{"formula": "trigonal MgZnO₂(112̄0) slab", "sg": "P3m1, #156", "case": "6.6 Å slab", "xc": "rigid-ion Morse (force field)", "surface energy [J/m2]": 1.27}
{"formula": "orthorhombic CoPtSi₂", "sg": "Pmn2₁, #31", "case": "neutral interstitial hydrogen atom, 32-atom supercell, elemental reference states", "xc": "PET-OMat-S (machine-learned potential)", "formation energy [eV]": 0.58}